DFT results

* oxidation by H₂O₂(aq) combined with H₃O⁺ of the indium-arsenic bond in the In(OH)₂(H₂O)-AsH₂ cluster used to model InAs, 3 further explicit waters, etchant at 1 mol/L, its parts already together, an alternative to the lowest path found, multistep oxidation: PBE0-D3(BJ)/SMD//B3LYP-D4 (remark: this method missed its lab check; the vibrations don't confirm a saddle; the metal has fewer neighbors than in many solids, so may react far more easily than its film; the metal may hold too few waters; ωB97M-V's barriers on metals are below measured ones) effective activation Gibbs energy at 25 °C (maximum rise above the lowest preceding minimum, reactants included) 105.1 kJ mol⁻¹
* gaseous SiMe(NMe2)2, name: bis(dimethylamido)(methyl)silicon: ωB97X-D3(BJ) ZPVE 5.535 eV
* gas-phase dissociative ionization e⁻ + MoCp(CO)2(NO) → MoCp(CO)2 + NO⁺ + 2 e⁻: B2GP-PLYP-D3(BJ)//ωB97X-D3(BJ) (remark: not checked against measurements) thermochemical threshold E_th(0 K) 13.35 eV
* atomic O on bare alpha-Al₂O₃(11̄02), coverage of 0.82 nm⁻²: rev-vdW-DF2//r2SCAN+rVV10 (remark: not checked against measurements) adsorbate binding energy E_b (more negative = stronger binding) -2.13 eV, adsorption energy relative to ½ O₂ 0.95 eV
* a parallel bilayer of HfSe2 on GaSe in AbbA CaB stacking, sites lettered from the bottom, anions in capitals, strained to a common lattice: LDA (remark: not checked against measurements) calculated band gap 0.33 eV
* fluorite CaF₂, N-for-F substitution: HSE (remark: the host's gap may be too narrow) E(−/2−) - E_VBM 7.25 eV, E_CBM - E(−/2−) 2.19 eV
* Cu_6/ZrN(100) (clean surface), not reacted with the substrate: RPBE (remark: the same calculation in r2SCAN+rVV10 missed its lab check; the flat form isn't level) energy of the heaped or upright form less the flat-lying form -0.33 eV
* gaseous SnH2Cl, name: chlorodihydridotin: PBE0-D3(BJ)//ωB97X-D3(BJ) (remark: not checked against measurements) IE_v 8.76 eV, adiabatic IP 7.86 eV, vertical first electron affinity 1.80 eV, adiabatic electron affinity 2.48 eV, anion VDE 2.94 eV
* product-side complex on the gas-phase ligand-exchange pathway from Al(CH₃)₂Cl + SiH₂Cl₂ to AlH(CH₃)Cl + SiHCl₂CH₃, 2S+1 = 1: PBE0-D3(BJ)//ωB97X-D3(BJ) (remark: not checked against measurements) H − H(separated reactants) at 298 K -50.7 kJ mol⁻¹
* HfF₄(100) with a single HfF₄ unit added, reaction Hf* + 4 F* + 3 SiBr4(g) → HfFBr3(g) + 3 SiFBr3(g) at the added Hf atom (originally bonded to 6 F), surface unit cell of 1.52 nm²: ωB97M-V//r2SCAN+rVV10 (remark: r2SCAN+rVV10 missed its lab check on which materials etch) ΔE_rxn per atom removed (overall reaction) 1.13 eV
* reaction cyclo[CCCHCHCH]* → CCHCHCHC* on Al/Sc-terminated Al₃Sc(111): r2SCAN+rVV10//rev-vdW-DF2 (remark: the same calculation in rev-vdW-DF2 missed its lab check) energy barrier for the surface reaction from the adsorbed initial state 1.21 eV
* glassy InGaZnO₄, O atom (neighbours Ga at 2.03 Å (which has 5 O), In at 2.04 Å (4 O), In at 2.22 Å (6 O); 2.34 Å from the defect) at an O vacancy (charge +2; the missing O was bonded to 2 In and 1 Ga; nearest metals In at 2.3 Å, In at 2.5 Å, Ga at 3.0 Å, In at 3.2 Å and Ga at 3.4 Å): LAK ΔSCF on r2SCAN geometries (remark: not checked against measurements; a learned potential made the glass; without the cell's charged background, about 0.2 eV higher per unit of positive charge) O 1s binding energy relative to the average for oxygen in the defect-free film 0.32 eV